compound	case	theory	remark	permeation barrier (highest point on the lowest-barrier path through the glass, relative to the free gas) [eV]	overall diffusion barrier along the optimal minimum-energy path (MEP) through the glass, referenced to the lowest-energy site [eV]
glassy Si4O5N2	one CH4 molecule, one cell's permeation bottleneck, inside a 6 Si/1 N/5 O ring, center 1.97 Å from the nearest original glass atom position, tightest contact 2.04 Å from H to N	r²SCAN on r²SCAN+rVV10 geometries	not checked against measurements; a learned potential made the glass	3.13	3.17
glassy ZrSiO4	one He atom, one amorphous cell, at its Zr2Si4O6 ring bottleneck, nearest atom 1.8 Å from the center in the gas-free matrix, minimum penetrant–matrix distance He–O 2.10 Å	r²SCAN on r²SCAN+rVV10 geometries	the same calculation in r2SCAN+rVV10 missed its lab check on average over such films; a learned potential made the glass	1.08	0.99